Simulation summary

CsZnPS4 in P21; HSE06 hybrid DFT; calculated direct gap E_g^dir: 3.21 eV
tetragonal Zn3SCl4 in I-4m2, No. 119; HSE06 hybrid DFT; calculated energy band gap: 4.6 eV